Simulation summary

## Rh6Sc5Zr in Cmmm, No. 65, (010)-oriented surface, 20.2 Å film
v2-sregTM results
work function: 4.01 eV

## CaGaIr2Si in P4/nmm, No. 129, (100)-oriented surface, 4.1 Å film
r2SCAN+SOC results
remark: doubtful
density of states within about 0.2 eV of the Fermi level: 0.512 states/eV per atom

## Cu2NiSi in Fmmm, No. 69
HSE06 results
density of states within about 0.4 eV of the Fermi level: 0.247 states/eV per atom

## Cd6SSe4Te in C2, No. 5
PET-MAD-S 1.6 (machine-learned potential) results
remark: without LO-TO splitting
highest zone-center phonon: 249 cm-1

## cubic Laves phase Cr2Ti, Rh_Ti center, 1 in 8
r2SCAN results
lattice constant a: 6.799 Å
mean distance from the doped site to its 16 nearest neighbours: 2.855 Å
change in volume per atom: -1.061 %

## Mo2Nb3 in I4/mmm, No. 139, V_Nb^× center (14-fold site), 25-atom cell, Mo-rich
PBEsol results
formation energy: 3.95 eV

## PtS3SeTi in Cm, No. 8, V_S^× center (site 1 of 3), 36-atom cell, from the pure elements
rVV10 results
formation energy: 1.42 eV

## CoIn3Mg in Pm-3m, No. 221
HSE06 results
density of states within about 0.4 eV of the Fermi level: 0.387 states/eV per atom
elastic constant C11: 138.9 GPa
elastic constant C12: 15.68 GPa
elastic constant C44: -4.10 GPa
highest zone-centre vibration of the computed cell: 287.8 cm⁻¹

## CrIn2S6Sc in R3, No. 146, Li_i^× center, 40-atom cell
CAM-B3LYP results
calculated widest gap near the Fermi level: 2.656 eV
net spin moment of the cell: 13 μB
largest spin moment on one atom: 3.160 μB

## RbSiH3 in P21/m, neutral H vacancy (site 2 of 2), 30-atom cell
HISS results
calculated widest gap near the Fermi level: 1.399 eV
calculated gap between filled and empty levels: 1.399 eV
net spin moment of the cell: 1 μB
largest spin moment on one atom: 0.062 μB

## Bi2Pb2Se5 in P-3m1, No. 164, In_Pb center, 1 in 8
HSE06 results
calculated widest gap near the Fermi level: 0.595 eV
calculated gap between filled and empty levels: 0.121 eV
net spin moment of the cell: 1 μB
largest spin moment on one atom: 0.243 μB

## Hf2Fe2IrRhAlIn in I212121
HSE12 results
remark: doubtful
calculated band gap: 1.19 eV